DFT results

Crystal & Case & Theory & Remark & Mean B-B coordination number & Mean number of N nearest neighbours per B atom & Mean number of W nearest neighbours per B atom & Mean number of B nearest neighbours per N atom & Mean number of W nearest neighbours per N atom & Mean number of B nearest neighbours per W atom \\
\hline
W₆₄B₂₀N₁₆ (amorphous) & without spin polarization, covalent radii sum plus 0.45 Å tolerance for neighbours & r2SCAN meta-GGA & a learned potential made the glass & 0.67 & 0.02 & 7.14 & 0.02 & 5.00 & 2.24 \\